First-principles data

When aminated monoclinic HfO$_{2}$(001) (3.8 bridging NH$_{2}$/nm², 3.8 bridging OH/nm²) after adsorption of 7.6 HCl/nm² (1.05 nm² cell) is calculated with HSE06//r2SCAN+rVV10 (remark: a rebuilt layer, which a real surface needn't reach; the starting surface has a lower form), the highest occupied level of the slab's upper half (relative to vacuum) is -7.22 eV and the lowest unoccupied level of the slab's upper half (relative to vacuum) is -1.87 eV.
When an O atom (bonded to 1 Ga and 2 Zn; 2.68 Å from the defect) at an O vacancy (charge +2; the missing O was bonded to 1 In and 3 Zn; nearest metals Zn at 2.2 Å, Zn at 2.6 Å, In at 2.7 Å, Zn at 2.7 Å and Zn at 3.3 Å) in amorphous mixed oxide of indium, gallium and zinc in the atomic proportions 3:1:1 is calculated with r2SCAN (remark: not checked against measurements; a learned potential made the glass; without the cell's charged background, about 0.2 eV higher per unit of positive charge; with the core hole its sign may differ), the initial-state O 1s binding-energy shift (relative to its element's mean in the defect-free film) is -0.03 eV and the initial-state O 1s binding-energy shift (relative to the same atom without the defect) is 0.18 eV.
When [Fe(C$_{2}$H$_{6}$O$_{7}$P$_{2}$)(H$_{2}$O)$_{5}$]⁺ dissolved in water (octahedral, sextet, ligand bound by 1 phosphoryl O, protonated at alcohol O and phosphoryl O ×2; ligand, in any protonation state: 1-hydroxyethane-1,1-diphosphonate) is calculated with ωB97M-V/SMD//B3LYP-D4 with 12 explicit outer waters, the total intrinsic atomic orbital charge on the outer waters is 0.46 e.
We ran HSE06 on missing O atom with 2 H atoms added, near the boundary of amorphous HfO$_{2}$ on amorphous InGaZn$_{4}$O$_{7}$ (0.6 Å into the amorphous InGaZn4O7 from interface 1) (remark: one site in one model; a nearby site is lower; a lower state of another sort isn't counted; includes a wider rearrangement of the stack; a lower structure may be missing; the passivant doesn't stay bonded at the defect; not checked against measurements) and found that its binding energy (positive if bound) relative to 2 free H atoms (Fermi level at the VBM of amorphous InGaZn4O7) is 9.57 eV and its binding energy (positive if bound) relative to 2 free H atoms (Fermi level at mid-gap of amorphous InGaZn4O7) is 7.09 eV.
When a Zn atom (bonded to 4 O; 3.55 Å from the defect) at interstitial H (charge -1; as H on metal; nearest metals Ga at 1.6 Å, Zn at 1.8 Å, Ga at 3.0 Å, Zn at 3.2 Å and Ga at 3.3 Å) in low-density non-crystalline InGaZnO$_{4}$ (mass density 5.24 g/cm³) is calculated with HSE06 on r2SCAN geometries (remark: such values missed their lab check; a learned potential made the glass; usually not the lowest form at this charge), the quadrupole coupling C_Q of ⁶⁷Zn is -27.1 MHz.
When (Zn, O)-codoped AlN in the layered hexagonal structure (buckling fixed at zero, 2.08% cation and 2.08% anion substitution, respectively) (stress-free, one quasi-random Al47ZnN47O cell) is calculated with LDA (remark: the same calculation in HSE06 missed its lab check), the calculated band gap (counting any defect levels) is 3.50 eV.
We ran ωB97M(2)//PBE0-D3(BJ) on the gas-phase reaction Mo2Cl10 → 2 MoCl5 (remark: not checked against measurements; a ground state's spin is unsure) and found that its dissociation enthalpy at 298 K is 73.9 kJ/mol.
We ran transition-state theory on r2SCAN+rVV10 on the reaction [C4H10O3Si]H* + Ru(EtCp)2 → [C4H10O3Si]Ru(EtCp)* + EtCpH (Ru(EtCp)2 = bis(ethylcyclopentadienyl)ruthenium) at a full inhibitor layer of butyltrihydroxysilane (bound by Si(nBu)(OH)3 → SiC4H11O3* + H*; 2.8 per nm²), less one molecule per cell, on methylated a-SiO$_{2}$ (SiOCH model) with 2.8 Si-CH$_{3}$ and 1.4 OH per nm² (1.45 nm² cell, gas at 10 Pa) (remark: not checked against measurements; an unconfirmed saddle; one patch of a glass that a learned potential made; the separated products may be too high; the slab may have a lower form; with estimated vibrations) and found that its log10 of the net rate per site in s⁻¹, ignoring competing reactions (150 °C) is -15.3, its log10 of the net rate per site in s⁻¹, ignoring competing reactions (250 °C) is -11.6 and its log10 of the net rate per site in s⁻¹, ignoring competing reactions (350 °C) is -9.1.
We ran r2SCAN on B1-phase AlN with Mg occupying 25% and Zr occupying 25% of cation sites (stress-free, one quasi-random Al24Mg12Zr12N48 cell) (remark: the same calculation in r2SCAN+rVV10 missed its lab check) and found that its energy relative to the wurtzite phase is 91.1 meV per formula unit.
When Al(CH$_{3}$)$_{3}$Cl(ads) → Al(CH$_{3}$)$_{2}$Cl(ads) + CH$_{3}$(ads) on Ru(0001) is calculated with rev-vdW-DF2 (remark: this method missed its lab check; a bond is so stretched that an adsorbate may be little more than its pieces; the path may not begin at the reactant's pose; only an estimate, as no saddle converged; further bonds break past the saddle), the activation barrier from the adsorbed reactant is 1.37 eV.
When the recoil ejection of SiF from the surface of Si(100)-(2×1), with one H on each dimer atom, then modified (H replaced by F: 0.8 per nm²) (kick along the outward normal to the group SiF as a whole, which has 3 Si-Si bonds to the surface and whose Si lies 1.51 Å below the highest atom, 1.18 nm² cell at 0 K, one trajectory after a recoil of 8.685 eV) is calculated with r2SCAN molecular dynamics, the largest displacement in the slab (as the SiF comes clear) is 1.06 Å.
We ran RPBE//rev-vdW-DF2 on NHNH(ads) on Mo(111) (remark: the same calculation in rev-vdW-DF2 missed its lab check on binding energies) and found that its harmonic free energy of adsorption at 10 Pa (200 °C) is -0.94 eV, its harmonic free energy of adsorption at 10 Pa (300 °C) is -0.69 eV and its harmonic free energy of adsorption at 10 Pa (400 °C) is -0.43 eV.
We ran transition-state theory on optB88-vdW//r2SCAN+rVV10 on the reaction Mo(NtBu)2(NMe2)2 → Mo(NtBu)2(NMe2)* + NMe2* (Mo(NtBu)2(NMe2)2 = bis(tert-butylimido)bis(dimethylamido)molybdenum) at a full inhibitor layer of butylphosphonic acid (bound by BuPO3H2 → PC4H10O3* + ½ H2; 5.4 per nm²) on W (110), bare (1.48 nm² cell, gas at 10 Pa) (remark: not checked against measurements; a surface atom is drawn up, over an unknown barrier; from a constrained structure, not a true saddle; its electronic state is in doubt; with estimated vibrations) and found that its log10 of the rate constant of the reaction from the adsorbed state in s⁻¹ (250 °C) is -95.3.
When the reaction Sc(acac)2* + H* → Sc(acac)* + Hacac* on Sc/Si-terminated ScSi(010) (axes c < a < b) (Hacac: acetylacetone (enol), acac: acetylacetonate) is calculated with r2SCAN+rVV10//rev-vdW-DF2 (remark: this method puts whole depositions too far uphill; the program warned about an electronic state), the reaction energy (each species adsorbed separately) is 2.65 eV.
When an extra Li atom in amorphous LaAlO3 (Fermi level at mid-gap) is calculated with HSE06 on r2SCAN geometries (remark: not checked against measurements; a learned potential made the glass), the most stable charge state is 1 e.
We ran optB88-vdW//rev-vdW-DF2 on the elementary step Mo(HBr)(NH)* → Mo(NH)* + HBr* on the Mo/N termination of β-Mo$_{2}$N(001) (remark: this method puts whole depositions too far uphill; the program warned about an electronic state) and found that its reaction energy (each species adsorbed separately) is 0.19 eV.
We ran r2SCAN ΔSCF on r2SCAN+rVV10 geometries on a surface O atom (bonded to 3 Al; accepting an H bond from O; 2.9 Å below the adsorbate-free surface's top heavy atom) beside reacted SiCl2 (turned into Cl2HOSi (with OH from the slab, on Al)) on amorphous Al2O3 with 7.2 OH per nm² (coverage 0.90 per nm²) (remark: its lab check passed, but had no case like this; one small patch, and a learned potential made the glass; the surface is metastable, as it has a lower form; other products may be lower) and found that its core-level O 1s binding energy (from the vacuum level of the adsorbate-free surface, calibrated to one measured line) is 535.82 eV, its core-level O 1s binding-energy shift (relative to the substrate's own line) is -0.21 eV, its initial-state part of the O 1s shift (relative to the substrate's own line) is -0.14 eV and its final-state (screening) part of the O 1s shift (relative to the substrate's own line) is -0.07 eV.
We ran HSE06 + a hydrogenic model with r2SCAN's band mass on the As$_{\mathrm{O}}$ defect in alpha-tin monoxide (remark: an unsure finite-size correction; may be too deep; this method missed its lab check) and found that its transition level above valence band (0/-1) is 0.11 eV and its transition level below conduction band (0/-1) is 0.23 eV.
We ran transition-state theory on optB88-vdW//r2SCAN+rVV10 (no better than guessing on published processes) on the initial uptake of bis(ethylbenzene)molybdenum after the inhibitor acetylacetone (enol) (100 Pa; a full layer wherever it stays) on bare Mo(110) versus amorphous SiO2 with 4.1 OH per nm² (precursor at 10 Pa) (remark: r2SCAN+rVV10 missed its lab check on sticking probabilities; first steps on ideal surfaces, not a film's selectivity; one patch of a glass that a learned potential made; the limits are for a further step that takes 1 s or no time; the slab has a lower form; this approach missed its lab check on selectivity; uptake on Mo(110) is rough; uptake on SiO2 is rough) and found that its lower limit of log10 of the uptake rate on Mo(110) over that on SiO2 (150 °C) is -19.0, its lower limit of log10 of the uptake rate on Mo(110) over that on SiO2 (250 °C) is -13.8, its lower limit of log10 of the uptake rate on Mo(110) over that on SiO2 (350 °C) is -11.1, its upper limit of log10 of the uptake rate on Mo(110) over that on SiO2 (150 °C) is -15.8, its upper limit of log10 of the uptake rate on Mo(110) over that on SiO2 (250 °C) is -9.5 and its upper limit of log10 of the uptake rate on Mo(110) over that on SiO2 (350 °C) is -5.3.
When the gas-phase dissociation Nb(NtBu)H3⁺ (rearranged) → Nb(NtBu)H2 + H⁺ is calculated with ωB97M-V//ωB97X-D3(BJ) (remark: not checked against measurements), the dissociation energy at 0 K is 9.02 eV.
We ran r2SCAN+rVV10//rev-vdW-DF2 on atomic I adsorbed on N-terminated ε-TaN(10-11) (remark: the same calculation in rev-vdW-DF2 missed its lab check) and found that its adsorption energy (negative if bound) is -3.98 eV and its formation energy (against HI(g) and H2(g)) is -2.89 eV.
We ran r2SCAN+rVV10//rev-vdW-DF2 on the reaction cyclo[CCCH2CH2CH(O)CCHCH2]* → CCHCH2CCCH2CH2CHO* on Ir(211) (remark: not checked against measurements) and found that its reaction energy (each species adsorbed separately) is -0.74 eV.
When the cleavage of the Si–Si bond in the Si cluster model Si(OH)$_{2}$F-SiH$_{3}$ by HF in water (3 further explicit waters, etchant at 1 mol/L, associative path) is calculated with PBE0-D3(BJ)/SMD//B3LYP-D4 (remark: this method missed its lab check; the change with temperature is unreliable), the log10 of the Eyring rate per bond in s⁻¹ (80 °C, 1 mol/L of etchant) is -0.8.
When a Ga atom (bonded to 4 O; 2.75 Å from the defect) at an O vacancy holding one H (charge -1; as H on metal; the missing O was bonded to 1 In and 2 Ga; nearest metals Ga at 1.7 Å, Ga at 1.9 Å, In at 2.0 Å, In at 3.2 Å and Ga at 3.2 Å) in amorphous indium gallium oxide with an atomic In:Ga ratio of 3:1 is calculated with r2SCAN (remark: such values missed their lab check; a learned potential made the glass; it may ionize in a larger cell; metals trap two of the electrons, and in HSE06 such forms are almost never as stable as charge +1), the quadrupole coupling C_Q of ⁷¹Ga is 19.8 MHz and the field-gradient asymmetry η is 0.59.
When the reaction OH* + Hacac → acac* + H2O (Hacac = acetylacetone (enol)) on native copper oxide modeled as Cu$_{2}$O(100) with 5.6 bridging OH nm⁻² (1.43 nm² cell, gas at 10 Pa) is calculated with transition-state theory on rev-vdW-DF2//r2SCAN+rVV10 (remark: this method missed its lab check on sticking probabilities), the Arrhenius activation energy of the reaction from the adsorbed state (250 °C) is 0.84 eV, the log10 of the rate constant of the reaction from the adsorbed state in s⁻¹ (250 °C) is 5.1, the log10 of the reverse rate constant in s⁻¹ (250 °C) is 10.1 and the log10 of the reaction probability per collision (250 °C) is -6.4.
We ran r2SCAN+rVV10 on the reaction BH3(g) → BH2* + H* (dissociative adsorption; BH2 goes to the Ge rest atom and H to the Ge adatom) at an adatom and the nearest rest atom (bare Ge and bare Ge) on clean Ge(111) 2×2 surface with Ge adatoms (1.66 nm² cell) (remark: not checked against measurements; other bonds change too) and found that its reaction energy (from the separated reactants to the product) is -0.66 eV.
We ran scalar-relativistic ωB97M-V on an isolated pair of neutral F and Au atoms (lowest electronic state found, head-on collision, by centre-of-mass energy) (remark: not checked against measurements) and found that its distance of closest approach (at 1 eV) is 1.516 Å, its distance of closest approach (at 3 eV) is 1.457 Å, its distance of closest approach (at 10 eV) is 1.331 Å, its distance of closest approach (at 30 eV) is 1.162 Å, its distance of closest approach (at 100 eV) is 0.936 Å and its distance of closest approach (at 300 eV) is 0.720 Å.
When the etch step (*GeCl)(*Si)2SiCl + HCl(g) → (*Si)2SiCl2 + *GeHCl (HCl breaking the Si-Ge dimer bond) on Cl-terminated Si$_{0.5}$Ge$_{0.5}$(100)-(2×1) with one Cl per dimer atom (at the Si that starts bonded to Cl at 2.05, Si at 2.34, Si at 2.36 and Ge at 2.47 Å, whose 2.47 Å bond breaks, 1.22 nm² cell) is calculated with HSE06-D3(BJ)//r2SCAN+rVV10 with a ωB97M-V cluster correction (remark: r2SCAN+rVV10 missed its lab check on barriers; one random arrangement of the alloy), the activation barrier (from the adsorbed state) is 1.89 eV, the transition-state energy (relative to the separated reactants) is 1.73 eV, the reverse barrier is 1.89 eV and the overall barrier (largest rise from any state to a later one) is 1.89 eV.
When the SiClOC(CH$_{3}$)(CHC(CH$_{3}$)(O)) adsorbate on the Si-terminated PtSi(011) slab (bulk lattice constants b < a < c) is calculated with rev-vdW-DF2 (remark: this method missed its lab check), the formation energy (against CH4(g), H2O(g), SiH4(g), HCl(g) and H2(g)) is 1.46 eV.
We ran ωB97M-V//ωB97X-D3(BJ) on the gas-phase dissociation IrCp(CO)⁺ → IrCp⁺ + CO (remark: not checked against measurements) and found that its dissociation energy at 0 K is 2.27 eV.
When the gas-phase dissociative electron attachment e⁻ + CuS → Cu⁻ + S is calculated with ωB97M-V//ωB97X-D3(BJ) (remark: not checked against measurements), the thermochemical threshold energy at 0 K is 1.87 eV.
When the gas-phase dissociative ionization e⁻ + MeN=CH2 → CH3NCH + H⁺ + 2 e⁻ (parent molecule: N-methylmethanimine) is calculated with B2GP-PLYP-D3(BJ)//ωB97X-D3(BJ) (remark: this method's mean absolute error is over its lab check's limit), the thermochemical threshold energy at 0 K is 17.58 eV.